When LaVGe$_3$ [P6$_3$/mmc] is calculated with r2SCAN, the largest atomic moment is 1.59 μB, the magnetisation is 0.00 T, the size of the spin polarisation at Fermi level is 0.00 % and the lead of parallel spins over the best other order is -140 meV per magnetic atom. We ran r2SCAN on Cr$_3$Ir$_7$ [C2/m] and found that its magnetic moment is 0.0 μB per atom. We ran r2SCAN on the (21-31) surface of Th2Zn17-type Sm$_2$Fe$_{15}$Al$_2$ [R-3m] and found that its surface energy is 2.0 J/m². We ran r2SCAN on Mg$_5$ZnO$_6$ [C2/m] and found that its theoretical band gap is 4.5 eV. When ErPdSn [P-62m] is calculated with r2SCAN (remark: 4f moments left out), the magnetic moment is 0.0 μB per atom. When BiAl(BO3)2 [R-3] is calculated with r2SCAN, the shear modulus is 81 GPa and the Young's modulus is 210 GPa. When Gd$_3$SbO$_7$ [Cmcm] is calculated with HSE06, the theoretical band gap is 4.6 eV. When PrPd2Ga3 [No. 191] is calculated with PBEsol, the formation energy is -0.8 eV per atom. When NiTiTeO6 [P-31c] is calculated with r²SCAN+U, the volume is 11 Å³ per atom. We ran r2SCAN on NbNiB$_2$ [Pnma] and found that its bulk modulus is 286 GPa. When Sc$_2$V$_2$C$_3$ [C2/m] is calculated with r²SCAN with the coupling to phonons, the Sommerfeld coefficient γ in r2SCAN is 10.79 mJ/(mol K²). We ran r²SCAN+U on Fe$_5$(PO$_4$)$_4$ [P-1] and found that its shear modulus is 45 GPa and its Young's modulus is 112 GPa. We ran r²SCAN+DMFT at 600 K with a fixed double counting, paramagnetic on Cr$_3$B$_4$ [Immm] (double counting: fixed, bands: r2scan, kelvin: 600) and found that its paramagnet's gap by DMFT is 0.0 eV, its mass enhancement by DMFT is 1.31, its electronic heat capacity coefficient γ by DMFT, per formula unit is 12.0 mJ/(mol K²), its paramagnet's largest lasting local moment along one axis by DMFT is 0.24 μB and its largest instantaneous local moment along one axis by DMFT is 1.87 μB. In experiments on Cr3B4 (Immm), the band gap is 0 eV (metallic, no gap). We ran G0W0 from r²SCAN, before the exciton on Ba$_3$SrSn$_2$O$_6$ [P-3m1] and found that its theoretical band gap by G0W0, before the exciton is 3.49 eV. When the (013) surface of HfNb$_2$Mo [Immm] is calculated with r2SCAN, the work function is 3.7 eV. We ran r²SCAN+rVV10 on the (10-10) surface of hexagonal ZnTe [P6$_3$mc] and found that its surface energy is 0.4 J/m². When ZnTe (F-43m) is measured, the surface energy is 0.56 J/m² ((110) face, fracture energy, fracture experiments). When Mn$_3$Al$_5$ [I4/mmm] is calculated with r2SCAN, the largest atomic moment is 3.16 μB, the magnetisation is 0.29 T, the size of the spin polarisation at Fermi level is 24 % and the lead of parallel spins over the best other order is -40.9 meV per magnetic atom. When the (102) surface of defect chalcopyrite ZnGa2Te4 [I-4] is calculated with r²SCAN+rVV10, the surface energy is 0.5 J/m². When GeI$_3$ [R-3] is calculated with r²SCAN+rVV10, the magnetic moment is 0.0 μB per atom. We ran derived from the RPA on the spins' coupling (on r²SCAN+U's orbitals) on Li$_2$CrO$_3$ [C2/c] (remark: too small to rank the orders) and found that its lead of the best antiparallel order over parallel spins by the RPA is 2 meV per magnetic atom. We ran r²SCAN+U on Cu$_2$NiSiO$_5$ [C2/m] and found that its shear modulus is 36 GPa and its Young's modulus is 98 GPa. When Rb$_3$Ag$_3$Bi$_2$ [R-3m] is calculated with r²SCAN+rVV10, the magnetic moment is 0.0 μB per atom. When Al$_8$SbAs$_7$ [F-43m] is calculated with r2SCAN, the volume is 24 Å³ per atom. We ran r2SCAN on Zr2NiGe [P21/m] and found that its formation energy is -0.7 eV per atom.